Calculated properties

Compound, Space group, System, Method, Remark, Result
Rb3BiAs6Se12, P-3, on the lattice of K3BiAs6Se12, r2SCAN meta-GGA, doubtful, hole effective mass (harmonic mean over directions) 1.506 m0
Mg3GeO, "Pm-3m, #221", -, DFT (PBEsol), -, G_VRH 60.71 GPa; Young's modulus (Voigt–Reuss–Hill average) 145.3 GPa; elastic stiffness constant C11 161.0 GPa; elastic stiffness constant C12 39.43 GPa; elastic stiffness constant C44 60.65 GPa; polycrystalline Poisson's ratio ν (Hill average) 0.197
Ba3Nb2SnO9, "P-3m1, #164", +1% biaxial strain in the (10-10) plane, r2SCAN meta-GGA, -, average DOS within approximately ±0.4 eV of the Fermi level 0.295 states/eV per atom; total energy per atom referenced to zero strain 2.448 meV per atom; mean in-plane stress (negative in compression) 3.058 GPa
VPb, "P213, #198", -, DFT (PBEsol), -, average DOS within approximately ±0.2 eV of the Fermi level 0.814 states/eV per atom
ordered ZnS0.5Se0.25Te0.25, "P3m1, #156", -, Stillinger-Weber (force field), without LO-TO splitting, highest optical phonon frequency at Γ 446 cm-1
Ta3MoC4, "Pm-3m, #221", -, TM, -, volume 10.9 Å³/atom
IrPt, "I41/amd, #141", -, DFT-LDA, -, volume 14.4 Å³/atom
MnFe4Pt3, "Pm, #6", -, BLYP, doubtful: it includes the strain energy of another functional's geometry, heat of formation -0.04 eV atom⁻¹
Na2SrSe2, P-3m1, -, HSE06 hybrid DFT, -, calculated band gap Eg 3.33 eV
Hf8W, "I4/mmm, #139", -, vdW-DF3-opt1, -, volume 20.6 Å³/atom
HfZrTiVS8, "P2/m, #10", on the lattice of HfZrTiSnS8, HSE06 hybrid DFT, -, net magnetic moment μ 0.08 μB/atom
Ga4GeSb2Se, "I-42m, #121", -, r2SCAN meta-GGA, -, a 5.948 Å; unit cell dimension c 11.91 Å; ρ 5.313 g/cm3; mean distance to the closest neighbouring atom 2.517 Å
MnZn3Te4, R3m, spins parallel, LDA+U, -, highest spin moment of any atom 4.324 Bohr magnetons
ordered HfSi0.5Ge0.5, "Fm-3m, #225", at 12 GPa, DFT (PBEsol), -, volume 16.3 Å³/atom
CsTaAs2O8, "C2/m, #12", -, HSE06 hybrid DFT, -, heat of formation -1.94 eV atom⁻¹
VS2, "P-3m1, #164", -, rev-vdW-DF2, -, average DOS within approximately ±0.2 eV of the Fermi level 0.726 states/eV per atom; Fermi-surface average of vF 3.160 10⁵ m/s